First-principles data

orthorhombic Na4B3C21 [Amm2] by r2SCAN -> ρλ figure of merit 40.6 10⁻¹⁶ Ω m², ρλ along the best axis 26.9 10⁻¹⁶ Ω m², current spin polarization P (majority minus minority) 0.00 %